Computed values

DFT-r2SCAN run on C impurity at the coincidence interface of (111)-oriented Cu and (110)-oriented W, substituting for Cu on the interface plane, one solute atom per 1.11 nm², matched at 10:8 surface cells, rotated by 5.3°, W strained by -0.3% and -2.3% (remark: not checked against measurements; an idealized interface, with no sites tried inside the W; the solute relaxes over 1 Å off that site) finished: segregation energy from an interstitial site in bulk Cu (negative if bound) = -1.14 eV